Simulation summary

With SevenNet-l3i5 (machine-learned potential), we obtain for SnGeO4 (space group Cmmm) (at 2.5 GPa) (remark: without LO-TO splitting) a maximum zone-center phonon frequency (no LO-TO splitting) of 766 1/cm.